Simulation summary

When the reaction [C4H10O3Si]H* + HfCl4 → [C4H10O3Si]HfCl3* + HCl at a full inhibitor layer of butyltrihydroxysilane (bound by Si(nBu)(OH)3 + OH* → SiC4H11O3* + H2O; 4.2 per nm²) on a-HfO2 slab with 6.7 surface OH per nm² (A = 1.19 nm², P = 10 Pa) is calculated with transition-state theory on HSE06-D3(BJ)//r2SCAN+rVV10 (remark: not checked against measurements; from a constrained structure, not a true saddle; one patch of a glass that a learned potential made; the products lie above the transition state; the reference layer relaxed to a lower form; the separated products may be too high; with estimated vibrations), the log10 of the net rate per site in s⁻¹, ignoring competing reactions (150 °C) is -1.5, the log10 of the net rate per site in s⁻¹, ignoring competing reactions (250 °C) is -1.4 and the log10 of the net rate per site in s⁻¹, ignoring competing reactions (350 °C) is -1.4. We ran transition-state theory on optB88-vdW//r2SCAN+rVV10 on the reaction [C6H17N2Si]* + Ru(acac)3 → acac* + [C6H17N2Si]Ru(acac)2* (Ru(acac)3 = tris(acetylacetonato)ruthenium) at a full inhibitor layer of bis(dimethylamino)dimethylsilane (bound by SiMe2(NMe2)2 → SiC6H17N2* + ½ H2; 1.9 per nm²) on clean Ru(0001) (A = 1.57 nm², P = 10 Pa) (remark: not checked against measurements; from a constrained structure, not a true saddle; the final products' energy is unknown; with estimated vibrations) and found that its log10 of the net rate per site in s⁻¹, ignoring competing reactions (150 °C) is -31.4, its log10 of the net rate per site in s⁻¹, ignoring competing reactions (250 °C) is -26.5 and its log10 of the net rate per site in s⁻¹, ignoring competing reactions (350 °C) is -23.4. We ran transition-state theory on optB88-vdW//r2SCAN+rVV10 on the reaction Mo(CO)6 → Mo(CO)6* (between the inhibitors) at a full inhibitor layer of iodoethane (bound by EtI → C2H5* + I*; 2.6 per nm²) on clean Mo(110) (A = 1.54 nm², P = 10 Pa) (remark: not checked against measurements; from a constrained structure, not a true saddle; the inhibitors move aside, over an unknown barrier; the top is only an upper limit; the top may be a constrained point on the way into the layer; with estimated vibrations) and found that its log10 of the net rate per site in s⁻¹, ignoring competing reactions (150 °C) is 0.5, its log10 of the net rate per site in s⁻¹, ignoring competing reactions (250 °C) is -0.2 and its log10 of the net rate per site in s⁻¹, ignoring competing reactions (350 °C) is -0.6. We ran transition-state theory on ωB97M-V//r2SCAN+rVV10 on the reaction Cl* + MoOCl4 → MoOCl5* (bound by one of its O in the place of that Cl) on chlorine-functionalized SiO2(101) in the α-cristobalite phase with 4.9 Cl per nm² (A = 1.63 nm², P = 10 Pa) (remark: r2SCAN+rVV10 missed its lab check on sticking probabilities; the product can fall back, so it assumes a further step that takes 1 s; with estimated vibrations) and found that its log10 of the net rate per site in s⁻¹, ignoring competing reactions (150 °C) is -17.8, its log10 of the net rate per site in s⁻¹, ignoring competing reactions (250 °C) is -17.1, its log10 of the net rate per site in s⁻¹, ignoring competing reactions (350 °C) is -16.5 and its log10 of the net rate per site in s⁻¹, ignoring competing reactions (450 °C) is -16.1. We ran transition-state theory on optB88-vdW//r2SCAN+rVV10 on the reaction HfCpCl3 → Hf(C5H5)Cl2* + Cl* (HfCpCl3 = trichloro(cyclopentadienyl)hafnium) at a full inhibitor layer of acetic acid (bound by AcOH → C2H3O2* + ½ H2; 6.7 per nm²), less one molecule per cell, on bare Cu(111) (1.48 nm² cell, gas at 10 Pa) (remark: not checked against measurements; from a constrained structure, not a true saddle; the inhibitors move aside, over an unknown barrier; the product can fall back, so it assumes a further step that takes 1 s; the top may be a constrained point on the way into the layer; with estimated vibrations) and found that its log10 of the net rate per site in s⁻¹, ignoring competing reactions (150 °C) is -4.8, its log10 of the net rate per site in s⁻¹, ignoring competing reactions (250 °C) is -6.6 and its log10 of the net rate per site in s⁻¹, ignoring competing reactions (350 °C) is -7.7. We ran transition-state theory on rev-vdW-DF2//r2SCAN+rVV10 on the reaction [C6H6N]* + Co(CO)3(NO) → [C6H6N]Co(CO)2(NO)* + CO at a full inhibitor layer of aniline (bound by aniline → C6H6N* + ½ H2; 4.5 per nm²) on bare TiN(100) (1.78 nm² cell, gas at 10 Pa) (remark: not checked against measurements; a higher saddle may lie on the way; no saddle was found; the products lie above the transition state; with estimated vibrations) and found that its log10 of the net rate per site in s⁻¹, ignoring competing reactions (150 °C) is -29.9, its log10 of the net rate per site in s⁻¹, ignoring competing reactions (250 °C) is -24.6 and its log10 of the net rate per site in s⁻¹, ignoring competing reactions (350 °C) is -20.9. We ran transition-state theory on r2SCAN+rVV10 on the reaction Hf(MeCp)2Me(OMe) → C14H19HfO* + H* (by C-H scission; Hf(MeCp)2Me(OMe) = methoxo(methyl)bis(methylcyclopentadienyl)hafnium) at a full inhibitor layer of butanethiol (bound by BuSH → C4H9S* + ½ H2; 6.1 per nm²) on clean W(110) (A = 1.48 nm², P = 10 Pa) (remark: not checked against measurements; from a constrained structure, not a true saddle; the final products' energy is unknown; with estimated vibrations) and found that its log10 of the net rate per site in s⁻¹, ignoring competing reactions (150 °C) is -83.3, its log10 of the net rate per site in s⁻¹, ignoring competing reactions (250 °C) is -68.2 and its log10 of the net rate per site in s⁻¹, ignoring competing reactions (350 °C) is -57.9. When the reaction O-H* + MoCl5 → O-MoCl4* + HCl at a full inhibitor layer of phenylphosphonic acid (bound by PhPO3H2 + OH* → PC6H6O3* + H2O; 3.6 per nm²) on amorphous Al2O3 with 7.2 OH per nm² (1.11 nm² cell, gas at 10 Pa) is calculated with transition-state theory on rev-vdW-DF2//r2SCAN+rVV10 (remark: not checked against measurements; a higher saddle may lie on the way; one patch of a glass that a learned potential made; other bonds change too; the slab has a lower form; with estimated vibrations), the log10 of the net rate per site in s⁻¹, ignoring competing reactions (250 °C) is -32.1, the log10 of the net rate per site in s⁻¹, ignoring competing reactions (400 °C) is -25.5 and the log10 of the net rate per site in s⁻¹, ignoring competing reactions (550 °C) is -21.2. We ran transition-state theory on rev-vdW-DF2//r2SCAN+rVV10 on the reaction CoCp(CO)2 → Co(C5H5)(CO)* + CO* (CoCp(CO)2 = dicarbonyl(cyclopentadienyl)cobalt) on clean Co(0001) (A = 0.84 nm², P = 10 Pa) (remark: this method missed its lab check on sticking probabilities; with estimated vibrations) and found that its log10 of the net rate per site in s⁻¹, ignoring competing reactions (150 °C) is 3.7, its log10 of the net rate per site in s⁻¹, ignoring competing reactions (250 °C) is 3.2, its log10 of the net rate per site in s⁻¹, ignoring competing reactions (350 °C) is 2.8 and its log10 of the net rate per site in s⁻¹, ignoring competing reactions (450 °C) is 2.5. When the reaction O-H* + HfCl4 → O-HfCl3* + HCl at a full inhibitor layer of 3-hexyne (bound by hexyne + H* → C6H11*; 2.8 per nm²) on Cu2O(100) with 5.6 bridging OH per nm² (a model of copper's native oxide) (1.43 nm² cell, gas at 10 Pa) is calculated with transition-state theory on r2SCAN+rVV10 (remark: not checked against measurements; a higher saddle may lie on the way; an unconfirmed saddle; the rate leaves out the wait in a deeper state, so may be far too fast; with estimated vibrations), the log10 of the net rate per site in s⁻¹, ignoring competing reactions (150 °C) is 3.2 and the log10 of the net rate per site in s⁻¹, ignoring competing reactions (350 °C) is 4.0. We ran transition-state theory on rev-vdW-DF2//r2SCAN+rVV10 on the reaction O-H* + Hf(NMe2)4 → O-Hf(NMe2)3* + HNMe2 (Hf(NMe2)4 = tetrakis(dimethylamido)hafnium) at a full inhibitor layer of (dimethylamino)trimethylsilane (bound by SiMe3(NMe2) + H* → SiC3H9* + C2H7N; 3.3 per nm²), less one molecule per cell, on Si0.5Ge0.5(100) with Si-OH and Ge-H on every dimer, zigzagging between the two sides of the row (A = 1.22 nm², P = 10 Pa) (remark: not checked against measurements; from a constrained structure, not a true saddle; one random arrangement of the alloy; with estimated vibrations) and found that its log10 of the net rate per site in s⁻¹, ignoring competing reactions (150 °C) is -3.1, its log10 of the net rate per site in s⁻¹, ignoring competing reactions (250 °C) is -3.7 and its log10 of the net rate per site in s⁻¹, ignoring competing reactions (350 °C) is -4.2. When the reaction O-H* + Hf(MeCp)2Me(OMe) → O-Hf(MeCp)2(OMe)* + CH4 (Hf(MeCp)2Me(OMe) = methoxo(methyl)bis(methylcyclopentadienyl)hafnium) on amorphous Si2N2O with 1.7 NH2, 3.4 OH and 3.4 NH per nm² (1.18 nm² cell, gas at 10 Pa) is calculated with transition-state theory on optB88-vdW//r2SCAN+rVV10 (remark: r2SCAN+rVV10 missed its lab check on sticking probabilities; its edge-sharing tetrahedra may be unusually reactive; one patch of a glass that a learned potential made; the slab has a lower form; with estimated vibrations), the log10 of the net rate per site in s⁻¹, ignoring competing reactions (150 °C) is -0.4, the log10 of the net rate per site in s⁻¹, ignoring competing reactions (250 °C) is -0.7, the log10 of the net rate per site in s⁻¹, ignoring competing reactions (350 °C) is -1.3 and the log10 of the net rate per site in s⁻¹, ignoring competing reactions (450 °C) is -1.7.